With PBEsol+U, we obtain for rhombohedral Co$_{4}$P$_{4}$SeS$_{3}$ in #146 a cell volume per atom of 13 A^3/atom.
Calculations on YSbO2S in P3m1 with r²SCAN yield a cell volume per atom of 17 A^3/atom.
With GGA-PBEsol, we obtain for tetragonal Y$_{2}$Pd$_{2}$PBiO$_{2}$ in #99 a cell volume per atom of 18 A^3/atom.
Calculations on triclinic Bi$_{2}$Sn$_{2}$Zn$_{2}$PAs in #1 with GGA-PBEsol yield a cell volume per atom of 28 A^3/atom.
With r²SCAN+D3(BJ), we obtain for triclinic SnAl$_{2}$Si$_{3}$O$_{11}$ in #1 a cell volume per atom of 13 A^3/atom.
With HSE, we obtain for Heusler AlCo$_{2}$Nb (under biaxial strain of +0.8% in the (001) plane) a cell volume per atom of 13 A^3/atom.
With SevenNet-0 (machine-learned potential), we obtain for tetragonal Nb$_{2}$BaNaO$_{6}$ in #123 a cell volume per atom of 14 A^3/atom.
Calculations on monoclinic Hf$_{3}$S$_{4}$Se$_{2}$ in #8 with rVV10 yield a cell volume per atom of 24 A^3/atom.
With AM05, we obtain for MoCo in P4/mmm a cell volume per atom of 12 A^3/atom.
Calculations on orthorhombic Co$_{4}$Ca$_{2}$B$_{4}$ON in #65 (+1.2% [100] uniaxial strain) with r²SCAN+rVV10 yield a cell volume per atom of 10 A^3/atom.
With TM, we obtain for HfTaPd10 in C2/m a cell volume per atom of 15 A^3/atom.
With r²SCAN+D3(BJ), we obtain for monoclinic Zr$_{2}$HfO$_{6}$ in #8 a cell volume per atom of 14 A^3/atom.